DFT results

According to transition-state theory on HSE06-D3(BJ)//r2SCAN+rVV10, the reaction OH* + tBuCOOH → O2CtBu* + H2O (tBuCOOH = pivalic acid) on a-HfO2 (6.7 OH/nm²) (cell footprint 1.19 nm², gas pressure set to 10 Pa) (remark: not checked against measurements; an upper limit; one patch of a glass that a learned potential made; other bonds change too; with estimated vibrations) has an Arrhenius desorption energy E_des of the gaseous product, T = 250 °C of 1.10 eV and a log10 of the desorption rate constant of the gaseous product in s⁻¹ at 250 °C of 5.5.
According to HSE06 on r2SCAN geometries, a Ga atom (bonded to 4 O; 3.18 Å from the defect) at interstitial H (charge +1; as a hydroxyl; nearest metals Zn at 2.6 Å, Ga at 2.7 Å, In at 2.7 Å, Zn at 2.7 Å and Zn at 2.8 Å) in a-InGaZnO4 model prepared by cooling at 270 K/ps (remark: such values missed their lab check; a learned potential made the glass) has a ⁷¹Ga quadrupolar coupling constant C_Q of -7.0 MHz.
At the r2SCAN+rVV10 level, one Ta atom on a free-standing 1H-WSe2 sheet with a WSe3 vacancy complex cut from the top side, three Se neighbours of the missing W being absent (at its adsorption site for approach from above) (remark: this method missed its lab check) shows a Δz from the sheet mid-plane (positive upward) of 0.27 Å.
At the HSE06-D3//r2SCAN+rVV10 level, the F adatom on H-terminated Ge(111), each top Ge atom bearing one H (coverage 0.80 per nm², reacted: HF (with H from the surface, unbound)) (remark: not checked against measurements; other products may be lower) shows a reactive adsorption energy from the gas (negative if exothermic) of -2.96 eV.